Calculated properties

Calculations on In on As's site near the interface of HfO2 on In-terminated InAs(001) (5.0 Å into the InAs from interface 2, the lower cation-terminated (001) face of InAs against HfO2, at a site bonded to 4 In) with hybrid DFT (HSE06) (remark: one site in one model; one charge is only metastable; includes a wider rearrangement of the stack; this method missed its lab check; includes rebonding) yield a vertical level above valence band of InAs (charge +3 to +2) of 0.38 eV, a relaxation energy after the vertical transition (charge +3 to +2) of 0.56 eV, a vertical level above valence band of InAs (charge +2 to +3) of -0.59 eV, a relaxation energy after the vertical transition (charge +2 to +3) of 0.41 eV and a mass-weighted displacement ΔQ between the charge states (+3/+2) of 23.3 amu^½ Å.